According to PBEsol+DMFT at 600 K with a fixed double counting, paramagnetic, Nb2Fe3Ru (P63/mmc) (double counting: fixed, bands: pbesol, kelvin: 600) has an energy gap from paramagnetic DMFT of 0.0 eV, a DMFT mass enhancement 1/Z of 1.80, a Sommerfeld coefficient γ per formula unit from DMFT of 32.8 mJ/(mol K²), a largest long-lived local moment of the paramagnet along a single axis from dynamical mean-field theory of 0.79 Bohr magnetons and a maximum DMFT instantaneous local moment √⟨m_z²⟩ of 2.01 Bohr magnetons. According to PBEsol+DMFT at 600 K with a fixed double counting, paramagnetic, cubic TiFeCoGe (F-43m) (double counting: fixed, bands: pbesol, kelvin: 600) has an energy gap from paramagnetic DMFT of 0.0 eV, a DMFT mass enhancement 1/Z of 2.00, a Sommerfeld coefficient γ per formula unit from DMFT of 29.0 mJ/(mol K²), a largest long-lived local moment of the paramagnet along a single axis from dynamical mean-field theory of 0.65 Bohr magnetons and a maximum DMFT instantaneous local moment √⟨m_z²⟩ of 1.76 Bohr magnetons. According to r2SCAN+DMFT at 600 K, paramagnetic, MgTi3O6 (Ia-3) (double counting: following, bands: r2scan, kelvin: 600) has an energy gap from paramagnetic DMFT of 0.0 eV and a largest long-lived local moment of the paramagnet along a single axis from dynamical mean-field theory of 0.52 Bohr magnetons. According to PBEsol+DMFT at 600 K with a fixed double counting, paramagnetic, monoclinic Sc2PdGe (P21/m) has an energy gap from paramagnetic DMFT of 0.0 eV, a DMFT mass enhancement 1/Z of 1.00, a Sommerfeld coefficient γ per formula unit from DMFT of 2.3 mJ/(mol K²), a maximum DMFT instantaneous local moment √⟨m_z²⟩ of 0.78 Bohr magnetons and a largest long-lived local moment of the paramagnet along a single axis from dynamical mean-field theory of 0.00 Bohr magnetons. According to PBEsol+DMFT at 600 K with a fixed double counting, paramagnetic, tetragonal Fe2Co3Sn (P4/nmm) has an energy gap from paramagnetic DMFT of 0.0 eV, a maximum DMFT instantaneous local moment √⟨m_z²⟩ of 2.78 Bohr magnetons and a largest long-lived local moment of the paramagnet along a single axis from dynamical mean-field theory of 2.58 Bohr magnetons. At the PBEsol+DMFT at 600 K with a fixed double counting, paramagnetic level, cubic VMn (Pm-3m) (double counting: fixed, bands: pbesol, kelvin: 600) shows an energy gap from paramagnetic DMFT of 0.0 eV, a DMFT mass enhancement 1/Z of 1.33, a Sommerfeld coefficient γ per formula unit from DMFT of 2.6 mJ/(mol K²), a largest long-lived local moment of the paramagnet along a single axis from dynamical mean-field theory of 0.17 Bohr magnetons and a maximum DMFT instantaneous local moment √⟨m_z²⟩ of 1.98 Bohr magnetons. At the PBEsol+DMFT at 600 K with a fixed double counting, paramagnetic level, cubic Cu4VSe4 (P-43m) (double counting: fixed, bands: pbesol, kelvin: 600) shows an energy gap from paramagnetic DMFT of 0.0 eV, a DMFT mass enhancement 1/Z of 1.72, a Sommerfeld coefficient γ per formula unit from DMFT of 48.2 mJ/(mol K²), a largest long-lived local moment of the paramagnet along a single axis from dynamical mean-field theory of 1.15 Bohr magnetons and a maximum DMFT instantaneous local moment √⟨m_z²⟩ of 2.13 Bohr magnetons. At the PBEsol+DMFT at 600 K with a fixed double counting, paramagnetic level, cubic TaCo6Ga (Fm-3m) (double counting: fixed, bands: pbesol, kelvin: 600) shows an energy gap from paramagnetic DMFT of 0.0 eV, a DMFT mass enhancement 1/Z of 1.92, a Sommerfeld coefficient γ per formula unit from DMFT of 66.1 mJ/(mol K²), a largest long-lived local moment of the paramagnet along a single axis from dynamical mean-field theory of 0.50 Bohr magnetons and a maximum DMFT instantaneous local moment √⟨m_z²⟩ of 1.50 Bohr magnetons. Experimentally, Cr2N (P-31m) has a band gap of 0 eV (metallic, no gap). At the PBEsol+DMFT at 600 K, paramagnetic level, trigonal Cr2N (P-31m) (double counting: following, bands: pbesol, kelvin: 600) shows an energy gap from paramagnetic DMFT of 0.0 eV, a DMFT mass enhancement 1/Z of 2.03, a Sommerfeld coefficient γ per formula unit from DMFT of 20.8 mJ/(mol K²), a long-lived local magnetic moment (DMFT) of 0.89 Bohr magnetons and an instantaneous local moment (DFT+DMFT) of 2.24 Bohr magnetons. According to r2SCAN+DMFT at 600 K with a fixed double counting, paramagnetic, Nb6CrGa3N2 (R32) (double counting: fixed, bands: r2scan, kelvin: 600) has an energy gap from paramagnetic DMFT of 0.0 eV, a long-lived local magnetic moment (DMFT) of 1.62 Bohr magnetons and an instantaneous local moment (DFT+DMFT) of 2.58 Bohr magnetons. At the PBEsol+DMFT at 600 K with a fixed double counting, paramagnetic level, Li23Mg6V3N16 (I-43m) (double counting: fixed, bands: pbesol, kelvin: 600) shows an energy gap from paramagnetic DMFT of 0.0 eV, a DMFT mass enhancement 1/Z of 1.63, a Sommerfeld coefficient γ per formula unit from DMFT of 78.1 mJ/(mol K²), a largest long-lived local moment of the paramagnet along a single axis from dynamical mean-field theory of 0.67 Bohr magnetons and a maximum DMFT instantaneous local moment √⟨m_z²⟩ of 1.67 Bohr magnetons. According to r2SCAN+DMFT at 600 K with a fixed double counting, paramagnetic, hexagonal Cr2Ga2C (P63/mmc) (double counting: fixed, bands: r2scan, kelvin: 600) has an energy gap from paramagnetic DMFT of 0.0 eV, a DMFT mass enhancement 1/Z of 1.32, a Sommerfeld coefficient γ per formula unit from DMFT of 9.6 mJ/(mol K²), a largest long-lived local moment of the paramagnet along a single axis from dynamical mean-field theory of 0.29 Bohr magnetons and a maximum DMFT instantaneous local moment √⟨m_z²⟩ of 1.95 Bohr magnetons. At the r2SCAN+DMFT at 600 K with a fixed double counting, paramagnetic level, half-Heusler TiPdSb (double counting: fixed, bands: r2scan, kelvin: 600) shows an energy gap from paramagnetic DMFT of 0.0 eV, a DMFT mass enhancement 1/Z of 1.49, a Sommerfeld coefficient γ per formula unit from DMFT of 14.1 mJ/(mol K²), a largest long-lived local moment of the paramagnet along a single axis from dynamical mean-field theory of 0.58 Bohr magnetons and a maximum DMFT instantaneous local moment √⟨m_z²⟩ of 1.67 Bohr magnetons. According to r2SCAN+DMFT at 600 K with a fixed double counting, paramagnetic, orthorhombic VCr2C (Cmcm) has an energy gap from paramagnetic DMFT of 0.0 eV, a DMFT mass enhancement 1/Z of 1.23, a Sommerfeld coefficient γ per formula unit from DMFT of 8.2 mJ/(mol K²), a maximum DMFT instantaneous local moment √⟨m_z²⟩ of 1.86 Bohr magnetons and a largest long-lived local moment of the paramagnet along a single axis from dynamical mean-field theory of 0.12 Bohr magnetons. At the r2SCAN+DMFT at 600 K with a fixed double counting, paramagnetic level, cubic Co3Ni20B6 (Fm-3m) (double counting: fixed, bands: r2scan, kelvin: 600) shows an energy gap from paramagnetic DMFT of 0.0 eV, a largest long-lived local moment of the paramagnet along a single axis from dynamical mean-field theory of 1.50 Bohr magnetons and a maximum DMFT instantaneous local moment √⟨m_z²⟩ of 1.82 Bohr magnetons. According to PBEsol+DMFT at 600 K with a fixed double counting, paramagnetic, trigonal ZrTi3Cr2Mn6 (P3m1) (double counting: fixed, bands: pbesol, kelvin: 600) has an energy gap from paramagnetic DMFT of 0.0 eV, a DMFT mass enhancement 1/Z of 1.83, a Sommerfeld coefficient γ per formula unit from DMFT of 78.6 mJ/(mol K²), a largest long-lived local moment of the paramagnet along a single axis from dynamical mean-field theory of 0.99 Bohr magnetons and a maximum DMFT instantaneous local moment √⟨m_z²⟩ of 2.34 Bohr magnetons.